We ran r²SCAN on BLaNiPt3 (space group P6/mmm) and found that its 11 component of the elastic stiffness tensor in Voigt notation is 306 GPa, its 12 component of the elastic stiffness tensor in Voigt notation is 127 GPa, its 13 component of the elastic stiffness tensor in Voigt notation is 122 GPa, its 33 component of the elastic stiffness tensor in Voigt notation is 304 GPa and its 44 component of the elastic stiffness tensor in Voigt notation is 61.0 GPa.
We ran r²SCAN on Sc2SnZn3 (space group Fmmm) and found that its total DOS at the Fermi energy calculated with SOC is 0.52 per eV per atom.
When AlO6PaTi (space group P-31c) is calculated with HSE, the calculated smallest direct gap is 4.55 eV, the calculated fundamental gap including spin–orbit effects is 4.44 eV and the calculated smallest direct gap including spin–orbit coupling (SOC) is 4.50 eV.
When Pd2RhSc4Zn (space group R-3m) is calculated with r²SCAN, the formation energy per atom is -0.81 eV/atom.